Computed values

formula, symmetry, case, functional, remark, result
Ti8CN7, Cmmm, +1% biaxial strain in the (001) plane, PBE, -, atomic volume 9.8 Å^3/atom
ZnSiCS, P3m1, -, MACE-MPA-0 (machine-learned potential), -, lowest q = 0 optical phonon frequency ν_opt (minus sign if imaginary) 110.5 cm⁻¹
Ga4Se3S, -, "sheet, -1% biaxial strain in its plane", PBEsol, doubtful, directional harmonic mean hole mass ⟨1/mh*⟩⁻¹ 2.751 m₀
HfPtS4, No. 10, -2.4% biaxial strain in the (100) plane, r²SCAN+rVV10, -, directional harmonic mean hole mass ⟨1/mh*⟩⁻¹ 0.643 m₀; energy relative to the unstrained structure 12.67 meV/atom; direction-averaged in-plane stress σip (positive for tension) -4.103 GPa